Calculated properties

At the LDA level, ordered Sn2Se1.5S1.5 in P2/m, no. 10 shows an energy of formation of -0.41 eV/atom. At the PET-OMAD-S (machine-learned potential) level, BaTe4Tl2 in Cccm, no. 66 shows an energy of formation of -0.54 eV/atom. According to mBEEF, MoSi2V3 in Cmmm, no. 65 (remark: doubtful: it includes the strain energy of another functional's geometry) has an energy of formation of -0.31 eV/atom. At the SevenNet-0 (machine-learned potential) level, Ag3FO4Te in P-43m, no. 215 shows an energy of formation of -0.61 eV/atom. At the HSE06 level, CuNi4Zr in F-43m, no. 216 (remark: doubtful: it includes the strain energy of another functional's geometry) shows an energy of formation of -0.28 eV/atom. At the r²SCAN level, Be3HgS3Se in R3m, no. 160 shows an energy of formation of -0.81 eV/atom. According to rev-vdW-DF2, Ni4GeSi in P4/mmm has an energy of formation of -0.29 eV/atom. At the LDA level, Al2FeIr2PtTi2 in P-4m2, no. 115 (remark: doubtful: it includes the strain energy of another functional's geometry) shows an energy of formation of -0.87 eV/atom.